DFT results

We ran PBE+D3 on MgSiAs2 in Pna21 and found that its mean electron effective mass is 0.39 m_e.

We ran r²SCAN on Pb2ZrHfO6 in R3m (+1.6% uniaxial strain along [0001], other dimensions held) and found that its mean electron effective mass is 0.37 m_e.

We ran r²SCAN on Y3InAlN5 in Cm and found that its mean electron effective mass is 0.69 m_e.

When LiBeAs in P4/nmm is calculated with WC, the mean electron effective mass is 0.29 m_e.

We ran GGA-PBEsol on Sr2ScTaO6 in P4/mmm (remark: doubtful) and found that its mean electron effective mass is 0.43 m_e.

When K2CuAsCl6 in Fm-3m is calculated with GGA-PBE, the mean electron effective mass is 0.35 m_e.

We ran GGA-PBE on Ba2TiSnO6 in P4/mmm and found that its mean electron effective mass is 0.69 m_e.

When CaZn3S3Se in P3m1 is calculated with GGA-PBEsol, the mean electron effective mass is 0.17 m_e.

We ran GGA-PBE on SnGe3O8 in C2/m and found that its mean electron effective mass is 0.19 m_e.

We ran GGA-PBEsol on MgZnGe2O6 in R3 (+2.4% uniaxial strain along [11-20], other dimensions held) and found that its mean electron effective mass is 0.26 m_e.

We ran GGA-PBE on AsFeO3 in R3m (+6.75% shear strain between [1-100] and [0001]) (remark: doubtful) and found that its mean electron effective mass is 4.42 m_e.

When CdZn3O4 in Amm2 is calculated with GGA-PBE (remark: doubtful: the gap is so narrow that the bands may be inverted), the mean electron effective mass is 0.06 m_e.

We ran GGA-PBEsol on BaPbTiSnO6 in P42/mmc (remark: doubtful) and found that its mean electron effective mass is 0.53 m_e.

When MgCdZnS3 in P3m1 (+1.2% biaxial strain in the (0001) plane) is calculated with GGA-PBE, the mean electron effective mass is 0.18 m_e.

When Al5P2As3 in R3m (-1% biaxial strain in the (0001) plane) is calculated with GGA-PBE, the mean electron effective mass is 0.33 m_e.

When TiNiSi in F-43m is calculated with WC, the mean electron effective mass is 0.87 m_e.

When LiAsO2 in P4mm is calculated with DFT-LDA (remark: doubtful), the mean electron effective mass is 0.57 m_e.

When W4Se7Te in P3m1 (-3% biaxial strain in the (0001) plane) is calculated with GFN1-xTB (tight binding), the mean electron effective mass is 0.43 m_e.

We ran rev-vdW-DF2 on AlB5N6 in Amm2 (at 1.5 GPa) and found that its mean electron effective mass is 0.57 m_e.

We ran GFN1-xTB (tight binding) on W4S5Se3 in P3m1 (-1% biaxial strain in the (0001) plane) (remark: doubtful) and found that its mean electron effective mass is 0.63 m_e.

When YScAlN3 in Cmmm is calculated with GGA-PBEsol (remark: doubtful: the gap is so narrow that the bands may be inverted), the mean electron effective mass is 0.16 m_e.

We ran GGA-PBE on cubic ZnSe (-2.4% uniaxial strain along [110]) and found that its mean electron effective mass is 0.09 m_e. When unstrained ZnSe (cubic, F-43m) is measured, the electron mass is 0.16 m_e.

When high quartz (SiO2) (+1% biaxial strain in the (11-20) plane) is calculated with GGA-PBE, the mean electron effective mass is 0.51 m_e. When SiO2 (amorphous) is measured, the electron mass is 0.5 m_e (film, tunnelling effective mass, thermally grown thin oxide, Fowler-Nordheim tunnelling).

We ran GGA-PBEsol on InGa2AlSb4 in Pmm2 (-2.4% biaxial strain in the (001) plane, other dimensions held) (remark: doubtful) and found that its mean electron effective mass is 0.03 m_e.

We ran r²SCAN on KLaHfTiO6 in F-43m (at 3 GPa) (remark: doubtful) and found that its mean electron effective mass is 0.65 m_e.

We ran GGA-PBEsol on Rb2N2O3Se2S in Pm (+1.6% biaxial strain in the (001) plane) and found that its mean electron effective mass is 1.30 m_e.

When monoclinic GaAlO3 is calculated with GGA-PBEsol, the mean electron effective mass is 0.32 m_e.

When SnGe3S4 in Pm is calculated with DFT-LDA (remark: doubtful), the mean electron effective mass is 0.24 m_e.

We ran DFT-LDA on CdZn4Te5 in I-4m2 (+1% uniaxial strain along [001], other dimensions held) and found that its mean electron effective mass is 0.08 m_e.

When Ga6P5As in Cm is calculated with WC (remark: doubtful), the mean electron effective mass is 0.23 m_e.

We ran GGA-PBE on Pb3ZrTi2O9 in P-3m1 and found that its mean electron effective mass is 0.69 m_e.

We ran PW91 on PbCdS2 in R3m (at 6 GPa) and found that its mean electron effective mass is 0.61 m_e.